DFT results

We ran ωB97X-D3(BJ) on gaseous SiH(CH3)2(N(CH3)2) and found that its magnitude of the dipole moment is 0.85 D.

We ran rev-vdW-DF2 on the band of the bend of OH bonded to Ge (4 modes per cell) at the reacting site before the step O-H* + SiMe3(NMe2) → O-SiMe3* + HNMe2 on fully passivated Ge(100)-2×1 with one OH on each dimer atom along one side of the row and one H on each along the other (lateral cell size 1.3 nm²) and found that its intensity-weighted harmonic frequency ΣI_iω_i/ΣI_i is 920 cm-1.

When *HCOOH → *HCOO + *H on Mo(110) predosed with chlorine to 5.3 atoms nm⁻² (simulation cell of 1.12 nm² in the surface plane) is calculated with rev-vdW-DF2 (remark: this method missed its lab check on clean surfaces' barriers; the barrier may be too high, as the path starts above the reactants' lowest state; the layer rearranges into a higher form than its reference, and a lower one may exist), the transition-state destabilization relative to the clean surface, both energies referenced to the gas (positive = less stable) is 0.63 eV.

We ran DFT-PBEsol on hexagonal tantalum nitride (TaN) (P-6m2, no. 187) (WC-type, uniaxial strain perpendicular to (10-10), lateral lattice parameters fixed) and found that its σ_true at 18% tensile strain is 65.2 GPa, its σ_true at 21% tensile strain is 64.7 GPa and its σ_true at 24% tensile strain is 56.2 GPa.

When an O vacancy with 2 N in place of 2 O beside it (charge 0; 1.1 Å into the amorphous InGaZn4O7 from the interface; nearest its centre are Zn at 1.2 Å, N at 1.6 Å and N at 1.9 Å) in a stack of amorphous InGaZn4O7 with an amorphous HfO2 overlayer is calculated with PBEsol on HSE06 geometries (remark: atoms' shifts narrowly missed their lab check; one small model of the interface; includes a wider rearrangement of the stack), the initial-state contribution to the defect-induced Zn 2p binding-energy shift of an atom 1.2 Å from the defect's center is 0.05 eV, the initial-state contribution to the defect-induced Ga 2p binding-energy shift of an atom 2.0 Å from the defect's center is -0.09 eV, the initial-state contribution to the defect-induced O 1s binding-energy shift of an atom 2.7 Å from the defect's center is 0.18 eV, the initial-state contribution to the defect-induced Zn 2p binding-energy shift of an atom 2.8 Å from the defect's center is 0.01 eV, the initial-state contribution to the defect-induced O 1s binding-energy shift of an atom 2.8 Å from the defect's center is -0.64 eV and the initial-state contribution to the defect-induced Hf 4f binding-energy shift of an atom 2.8 Å from the defect's center is -0.22 eV.

When a surface O atom (bonded to H and 2 Al; donating an H bond to O; 2.5 Å below the adsorbate-free surface's top heavy atom) beside intact adsorbed TiI4 on a-Al2O3 with OH coverage of 7.2 nm⁻² (surface concentration Γ = 0.90 nm⁻²) is calculated with r2SCAN ΔSCF on r2SCAN+rVV10 geometries (remark: its lab check passed, but had no case like this; one small patch, and a learned potential made the glass; the surface is metastable, as it has a lower form; partly dissociated, with a bond stretched by over 18%; a bond of the surface opens), the O 1s XPS binding energy referred to the vacuum level of the surface before adsorption and calibrated to a single measured peak is 537.80 eV, the O 1s CLS relative to the substrate component is 1.77 eV, the initial-state O 1s chemical shift referenced to the substrate signal is 1.36 eV and the final-state relaxation term in BE(O 1s) − BE(substrate O 1s) is 0.41 eV.

We ran DFT (LDA) on wurtzite GaN doped with 8.33% Gd on the cation sites ((0001) film biaxially strained by +3%, one Ga44Gd4N48 SQS, P reversal in 48 f.u., lowest path found, path unconstrained) (remark: not checked against measurements) and found that its polarization reversal barrier is 86.4 meV per formula unit.

When an H atom (neighbours In at 1.86 Å (which has 5 O), In at 1.94 Å (5 O); nearest O at 2.63 and 2.73 Å) at interstitial H (charge -1; as H on metal; nearest metals In at 1.9 Å, In at 1.9 Å, In at 3.1 Å, Zn at 3.1 Å and Zn at 3.2 Å) in amorphous InZnO_x (In/Zn = 1/2) is calculated with DFT-r2SCAN (remark: such values missed their lab check, which had only other elements; a learned potential made the glass; usually not the lowest form at this charge), the quadrupolar coupling C_Q(²H) is 0.070 MHz and the ηQ is 0.08.

When the reaction HfCpCl3 → Hf(C5H5)Cl2* + Cl* (HfCpCl3 = trichloro(cyclopentadienyl)hafnium) on hydroxylated monoclinic ZrO2(-111) with 4.5 bridging OH nm⁻² (1.33 nm² periodic slab, gas held at 10 Pa) is calculated with transition-state theory on r2SCAN+rVV10 (remark: this method missed its lab check on sticking probabilities), the log10 of the reverse rate constant in s⁻¹ at 250 °C is 2.9.

When an isolated system of one neutral magnesium atom and one neutral rubidium atom (lowest electronic state found, interaction energy divided by the bare nuclear Coulomb repulsion) is calculated with scalar-relativistic r2SCAN (remark: not checked against measurements), the Coulomb screening factor for atoms 0.2 Å apart is 0.265, the Coulomb screening factor for atoms 0.25 Å apart is 0.207, the Coulomb screening factor for atoms 0.3 Å apart is 0.162, the Coulomb screening factor for atoms 0.35 Å apart is 0.129, the Coulomb screening factor for atoms 0.4 Å apart is 0.105 and the Coulomb screening factor for atoms 0.45 Å apart is 0.0871.

We ran DFT-r2SCAN on an ordered alloy with Y on 1 of 8 Al sites in aluminum nitride (AlN) (P63mc, no. 186) (WZ structure, P3m1 Al7YN8 cell, charge state q = 0, (10-10)[-12-10] shear loading, other σij = 0) and found that its shear component of the Cauchy stress at an imposed shear strain of 21% is 13.1 GPa, its shear component of the Cauchy stress at an imposed shear strain of 24.5% is 13.8 GPa and its shear component of the Cauchy stress at an imposed shear strain of 28% is 13.4 GPa.

We ran LAK on r2SCAN geometries on an O atom (bonded to 1 In, 1 Ga and 1 Zn; to 1 In, 2 Ga and 1 Zn without the defect; 2.93 Å from the defect) at interstitial H (charge -1; as H on metal; nearest metals Zn at 1.6 Å, Ga at 1.8 Å, Ga at 2.7 Å, Ga at 3.4 Å and Ga at 3.4 Å) in In-Ga-Zn oxide (amorphous, 1:4:1 metal atomic ratio) (remark: such values missed their lab check; a learned potential made the glass; usually not the lowest form at this charge) and found that its C_Q(¹⁷O) is -3.61 MHz.

When an O atom (neighbours Ga at 1.84 Å (which has 4 O), Zn at 1.88 Å (3 O), In at 2.15 Å (5 O); 2.98 Å from the defect) at an O vacancy (charge +2; the missing O was bonded to 1 In, 1 Ga and 1 Zn; nearest metals In at 2.2 Å, Zn at 2.2 Å, Ga at 2.8 Å, Zn at 3.1 Å and In at 3.5 Å) in low-density amorphous structure of InGaZnO4 at 5.24 grams per cubic centimetre is calculated with LAK ΔSCF on r2SCAN geometries (remark: not checked against measurements; a learned potential made the glass; includes a lasting rearrangement of the glass; without the cell's charged background, about 0.2 eV higher per unit of positive charge), the O 1s chemical shift in binding energy, referenced to the average of all O sites in the defect-free film is 0.48 eV.

When the fifth transition state in the aqueous cleavage of the Si-N bond of Si(NH2)2F-NHSiH3 (a cluster model of silicon nitride) by HF (2 further explicit waters, etchant at 1 mol/L, associative path; at this point: Si-N breaks) is calculated with B3LYP-D4/C-PCM (remark: the vibrations don't confirm a saddle), the Si–N(leaving group) distance is 2.921 Å and the modulus of the imaginary frequency ωi is 24 cm-1.

When NbSi2(s) formation via NbF5(g) + 13/4 Si3H8(g) → NbSi2(s) + 5/4 SiF4(g) + 13/2 SiH4(g) is calculated with ωB97M(2) with measured sublimation enthalpies and rev-vdW-DF2's formation energy of the solid (remark: the same calculation in ωB97M-V missed its lab check), the ΔrH(298 K) is -5.79 eV.

When atomic phosphorus overlayer on the iridium (111) surface (simulation cell of 1.03 nm² in the surface plane) is calculated with r2SCAN+rVV10//rev-vdW-DF2, the adlayer formation energy per adsorbate at 13.6/nm², with gaseous PH3 and H2 as reference states is -1.28 eV, the adlayer formation energy per adsorbate at 15.5/nm², with gaseous PH3 and H2 as reference states is -1.02 eV and the adlayer formation energy per adsorbate at 17.4/nm², with gaseous PH3 and H2 as reference states is -0.83 eV.

We ran r2SCAN+rVV10 on the reaction PCl3 → PCl2* + Cl* on bare (100)-oriented Si0.5Ge0.5 surface reconstructed into a p(2×2) pattern of tilted dimers (lateral cell area: 1.22 nm²) (remark: one random arrangement of the alloy) and found that its product-state length of the newly formed P–Ge bond is 2.37 Å and its product-state length of the newly formed Cl–Si bond is 2.08 Å.

When the Rh vacancy on Al-terminated CsCl-type RhAl(210) (ideal cut, lowest-energy termination) is calculated with DFT-r2SCAN (remark: not checked against measurements), the effective formation energy at 300 °C relative to the stoichiometric bulk crystal is 0.92 eV.

We ran rev-vdW-DF2 on an adlayer of PF3 on Mo/N-terminated β-Mo2N(001) (1.08 nm² cell) (remark: a forced packing, past saturation) and found that its surface work function at 6.5 adsorbates/nm² is 4.91 eV and its Bader net charge per adsorbed species (mean) at 6.5/nm² is -0.19 e.

We ran DFT-r2SCAN on the B interstitial (B(i)) in cubic nickel disilicide (NiSi2) (Fm-3m, no. 225) (remark: the real crystal may never be dilute in its defects) and found that its defect relaxation volume (192-site supercell) is 11.0 Å³, its nearest defect atom–Si distance is 1.85 Å and its Bader charge on the B point-defect atom is -1.34 e.

When CHOH(a) → CH(a) + OH(a) on the tungsten (110) surface is calculated with RPBE//rev-vdW-DF2 (remark: not checked against measurements), the reaction energy with each species adsorbed separately is -2.12 eV.

Measurements on WSi2 (I4/mmm) find a work function of 4.62 eV. When the (211) surface of tetragonal tungsten disilicide (WSi2) (I4/mmm, no. 139) (outer planes as cut: Si/W/Si/Si at depths of 0.0/0.5/1.0/1.4 Å, axes: 3.2 × 3.2 × 7.9 Å) is calculated with RPBE//rev-vdW-DF2 (remark: not checked against measurements), the E_vac − EF is 4.48 eV.

We ran r2SCAN+rVV10 on the band of the antisymmetric deformation of SiH3 bonded to Si (2 modes per cell) at the reacting site after the step SiH4(g) → SiH3* + H* (at an atom of a step's edge and the lower terrace's nearest (bare Si and bare C); with very narrow terraces) on otherwise H-covered 4H-SiC(000-1) with bilayer steps (lateral cell size 2.6 nm²) (remark: not checked against measurements; the product may have lower forms) and found that its IIR per cell (E ⊥ surface) is 8.4 km/mol.

When one H2O molecule in low-k organosilicate glass (SiCOH) with a 1:1 CH3:Si ratio (Si22C22O33H66 supercell) (lowest-energy solute site in one amorphous cell, centred 2.51 Å from the nearest atom of the solute-free host, minimum solute–host separation r(H–O) = 2.07 Å) is calculated with PBE0-D3(BJ) on r2SCAN+rVV10 geometries (remark: not checked against measurements; the glass is a bond-switching model), the incorporation energy E_inc (free-gas reference, negative means bound) is -0.51 eV.

We ran DFT-PBEsol on the band of the bend of OH bonded to Hf and Si (one mode per cell) at the reacting site after the step O-H* + HfBr4 → O-HfBr3* + HBr on alpha-cristobalite SiO2 (101) surface carrying 4.9 × 10¹⁴ single silanols/cm² (lateral cell size 1.6 nm²) (remark: not checked against measurements; the product may have lower forms; rough, from few k-points) and found that its integrated IR absorption intensity per cell, summed over both in-plane polarisations is 130 km/mol.

We ran a collision-limit estimate on ωB97M-V//PBE0-D3(BJ) on the gas-phase reaction PBr3 → PBr2 + Br (remark: not checked against measurements) and found that its log10 of the upper limit to the high-pressure-limit rate constant (s⁻¹) at 200 °C is -10.0, its log10 of the upper limit to the high-pressure-limit rate constant (s⁻¹) at 300 °C is -5.4 and its log10 of the upper limit to the high-pressure-limit rate constant (s⁻¹) at 400 °C is -2.1.

We ran r2SCAN+rVV10 on rutile TiO2 with 1 Al for Ti and 1 F for O in 8 formula units (lowest arrangement found, (101) film clamped to the lattice of IrO2, space group P1, the ideal rutile cell's axes) (remark: not checked against measurements; for one orientation of the dopants) and found that its unit cell parameter a is 4.621 Å, its b is 4.474 Å, its c-axis lattice constant is 2.951 Å, its Vf.u. is 30.50 Å³ and its largest cell-angle deviation Δθ_max from 90° is 0.8 degrees.

We ran HSE06 on r2SCAN+rVV10 geometries on charge-compensated Lu-doped tetragonal Hf0.5Zr0.5O2 (P42/nmc) with Lu on 6.25% of cation sites and vacancies on 1.56% of O sites (epitaxial constraint: polar phase (001), biaxial strain +2%, orientation of lowest energy for this phase, 1 SQS, Hf15Zr15Lu2O63) (remark: not checked against measurements; the tetragonal cell is distorted, and is tetragonal only on average) and found that its theoretical E_gap (counting any defect levels) is 5.57 eV.

When gaseous Se(NEt2)2 is calculated with PBE0-D3(BJ), the smallest Se-N interatomic distance, central atom to ligand is 1.836 Å, the longest Se-N bond length, centre to ligand is 1.853 Å, the IAO charge on the central Se is 0.41 e and the q_Bader(Se), central atom is 0.69 e.

We ran ωB97M-V without VV10//ωB97X-D3(BJ) on gaseous In(OH)2 (name: dihydroxoindium) and found that its permanent electric dipole moment is 3.65 D.

When gaseous Ru(Me-amd)2 (name: bis(N,N'-dimethylacetamidinato)ruthenium) is calculated with ωB97M-V//ωB97X-D3(BJ) (remark: not checked against measurements; more diffuse functions might bind the anion more), the vertical photodetachment energy of the anion is 0.16 eV.

When the reaction Ru(EtCp)2* → Ru(EtCp)* + (EtCp)* on Ru(10-11) is calculated with RPBE//rev-vdW-DF2 (remark: the saddle is mainly another motion than the bond's breaking), the ETS − E(gas-phase reactant) is 2.00 eV.